First-principles data

Crystal; Theory; Crystal density [g cm⁻³]; Cohesive energy Ec [eV atom⁻¹]; measured
zinc-blende MgSe; r²SCAN+rVV10; 3.29; 3.71; "MgSe (phase not stated): cohesive energy 662 kJ/mol, or 3.43 eV per atom (heats of formation); MgSe (rock salt, Fm-3m): density 4.21 g/cm³"